1. MoSi7C8 in I-4m2, B substituting for Si (site 1 of 2), 1 in 14: r2SCAN+D3(BJ)-ATM substitution energy E_sub 1.04 eV